- bare Co(0001), surface Co atom (bonded to 9 Co, and to S of the adsorbate; 0.1 Å above the adsorbate-free surface's top heavy atom) beside intact adsorbed thiophene, coverage 1.19 per nm²: RPBE ΔSCF on r2SCAN+rVV10 geometries (remark: its lab check passed, but had no case like this; its calibration, in a metal, may not carry over; at best metastable, as a reacted form is lower; about the mean of a spin-split line) core-level Co 2p3/2 binding energy (from the Fermi level, calibrated to one measured line) 778.19 eV